DFT results

1. Mo$_{2}$RhPt (Pmm2, no. 25): PBEsol + spin-orbit coupling SC transition temperature (mu star = 0.10) 0.19 K, SC transition temperature (mu star = 0.16) 0.00 K
2. Sc$_{4}$RuZnGa$_{2}$ (R$\bar{3}$m, no. 166): DFT (r2SCAN) SC transition temperature (mu star = 0.10) 0.00 K, SC transition temperature (mu star = 0.16) 0.00 K
3. Pd5TlAs (P4/mmm): DFT (r2SCAN) SC transition temperature (mu star = 0.10) 0.00 K, SC transition temperature (mu star = 0.16) 0.00 K
4. SrPdIn (Pnma, no. 62): DFT (r2SCAN) SC transition temperature (mu star = 0.10) 0.00 K, SC transition temperature (mu star = 0.16) 0.00 K
5. ScPdPt$_{2}$ (P4/mmm, no. 123): PBEsol + spin-orbit coupling SC transition temperature (mu star = 0.10) 0.00 K, SC transition temperature (mu star = 0.16) 0.00 K
6. HfRh4Zn2In (P4/mmm): PBEsol + spin-orbit coupling SC transition temperature (mu star = 0.10) 0.00 K, SC transition temperature (mu star = 0.16) 0.00 K
7. hcp Re: DFT (r2SCAN) SC transition temperature (mu star = 0.10) 7.9 K, SC transition temperature (mu star = 0.16) 4.7 K
8. YPdAuSi$_{2}$ (I$\bar{4}$m2, no. 119): DFT (r2SCAN) SC transition temperature (mu star = 0.10) 0.20 K, SC transition temperature (mu star = 0.16) 0.00 K
9. ordered Mg$_{2}$IrGe$_{0.5}$Si$_{0.5}$ (P$\bar{6}$m2, no. 187): PBEsol + spin-orbit coupling SC transition temperature (mu star = 0.10) 0.00 K, SC transition temperature (mu star = 0.16) 0.00 K
10. VIr3 (Pm-3m): DFT (r2SCAN) SC transition temperature (mu star = 0.10) 0.00 K, SC transition temperature (mu star = 0.16) 0.00 K
11. SrPtSb (P-6m2): PBEsol + spin-orbit coupling SC transition temperature (mu star = 0.10) 1.4 K, SC transition temperature (mu star = 0.16) 0.52 K
12. B2 ScZn (Pm$\bar{3}$m, no. 221): DFT (r2SCAN) SC transition temperature (mu star = 0.10) 0.14 K, SC transition temperature (mu star = 0.16) 0.00 K
13. CaAg$_{4}$Zn$_{2}$ (I4/mmm, no. 139): DFT (r2SCAN) SC transition temperature (mu star = 0.10) 0.33 K, SC transition temperature (mu star = 0.16) 0.00 K
14. Y$_{3}$MgRh$_{3}$Zn$_{2}$ (Amm2, no. 38): DFT (r2SCAN) SC transition temperature (mu star = 0.10) 0.29 K, SC transition temperature (mu star = 0.16) 0.00 K
15. kotulskite (PdTe): DFT (r2SCAN) SC transition temperature (mu star = 0.10) 5.1 K, SC transition temperature (mu star = 0.16) 3.0 K
16. La$_{3}$Al (Pm$\bar{3}$m, no. 221): DFT (r2SCAN) SC transition temperature (mu star = 0.10) 17 K, SC transition temperature (mu star = 0.16) 14 K